DFT results

Compound & Symmetry & Functional & Result \\
\hline
K$_6$Ir$_2$O$_9$ & #8 & r²SCAN & ρ 4.21 g cm⁻³; energy above the lowest-energy combination of other phases 20 meV per atom; cohesive energy per atom 3.98 eV/atom \\
Ir2VAl & Fm-3m & r²SCAN & ρ 13.85 g cm⁻³; energy above the lowest-energy combination of other phases 118 meV per atom; cohesive energy per atom 6.32 eV/atom; N(E$_F$) 0.53 per eV per atom \\